{"compound": "near-interface Zn_In after H addition in a stack of amorphous Al2O3 on (001)-oriented bixbyite In2O3", "system": "located in bixbyite-type In2O3 at a distance of 3.9 Å from interface 1", "method": "HSE", "remark": "one site in one model; this method missed its lab check", "E(+2/0) − E_V in bixbyite In2O3 [eV]": 0.52}